| Formula | Symmetry | System | Functional | Remark | Result | measured |
|---|---|---|---|---|---|---|
| CSe2 | P42/mnm | at 1.5 GPa | HSE06+D3 | - | computed lowest direct bandgap 2.684 eV | - |
| scandium indium telluride (ScInTe2) | P-3m1, No. 164 | - | SCAN | - | density of states within about 0.2 eV of the Fermi energy 0.118 states/eV per atom | - |
| AlGa2N2P | P3m1 | - | MACE-MPA-0 (machine-learned potential) | - | stiffness matrix element C44 51.52 GPa; ν (Hill average) 0.281; empirically predicted hardness H_V 8.341 GPa; polycrystalline longitudinal elastic wave velocity v_l 6.357 km s⁻¹; shear sound speed (polycrystalline) 3.508 km s⁻¹; Debye characteristic temperature from elastic data 484.0 K | - |
| AuCl3 | P21/c | at 8 GPa | PBE0@PBE | - | computed lowest direct bandgap 2.959 eV | - |
| RbBrI6 | R-3m, No. 166 | - | PBEsol | - | lowest ω_opt(Γ) (< 0 if imaginary) -35.67 cm-1; strong-absorption edge at α = 10 × 10⁴ cm⁻¹ 1.419 eV; n at 193 nm 2.221; optical extinction coefficient at a wavelength of 193 nm 0.977 | - |
| Ca2Co2N3 | C2/m | - | PBEsol | - | shortest Co nearest-neighbour distance 1.852 Å; maximum first-shell bond length around cobalt 1.911 Å | - |
| gold (Au) | I4/mmm, No. 139 | - | r2SCAN | - | unit-cell edge length a 3.507 Å; lattice parameter c 2.887 Å; density 18.41 g/cm^3; average nearest-neighbour interatomic distance 2.870 Å | Au (fc cubic, Fm-3m): density = 19.3 g/cm³ (293 K) |
| HfRhGa intermetallic | P-62m, No. 189 | - | r2SCAN+SOC | - | volume 16.5 A^3/atom | - |
| ordered Ba2Al0.5In0.5SnBi | Pm, No. 6 | - | PET-OMAD-S (machine-learned potential) | - | lowest ω_opt(Γ) (< 0 if imaginary) 35.71 cm-1 | - |
| Ca2HgO2I2 | C2/m, No. 12 | - | HSE06 | - | strong-absorption edge at α = 10 × 10⁴ cm⁻¹ 4.318 eV; reflectivity at 589 nm 13.65 %; n at 589 nm 2.172; optical extinction coefficient at a wavelength of 589 nm 0.000; n at 193 nm 2.834; optical extinction coefficient at a wavelength of 193 nm 1.301 | - |
| TiSn2S4Se2 | P-3m1, No. 164 | lattice parameters set to HfSn2S4Se2 values | rev-vdW-DF2 | - | computed electronic band gap 0.33 eV | - |
| Nb2V3Fe intermetallic | R-3m, No. 166 | under biaxial strain of +1.6% in the (0001) plane, other dimensions fixed | SevenNet-0 (machine-learned potential) | - | elastic strain energy 9.497 meV atom⁻¹; average in-plane normal stress (+ tensile, − compressive) 6.338 GPa | - |
| lanthanum platinum oxide (La3Pt2O7) | I4/mmm, No. 139 | - | MACE-MPA-0 (machine-learned potential) | - | volume 14.2 A^3/atom | - |
| FeCo4Pd2Pt3 intermetallic | Pmm2, No. 25 | pressure: 15 GPa | vdW-DF2 | - | magnetic moment per atom 1.13 Bohr magnetons per atom | - |
| PbMgSeTe | P2/m, No. 10 | - | LDA | doubtful: it includes the strain energy of another functional's geometry | heat of formation -0.67 eV atom⁻¹ | - |
| copper silver antimonide (CuAg6Sb2) | P-62m, No. 189 | - | AM05 | doubtful: it includes the strain energy of another functional's geometry | heat of formation 0.18 eV atom⁻¹ | - |